{"compound": "gaseous TaF3Cl2⁻", "system": "doublet, anion of: dichlorotrifluorotantalum", "method": "ωB97X-D3(BJ)", "smallest F-Ta-F angle [degrees]": 104, "largest F-Ta-F angle [degrees]": 128}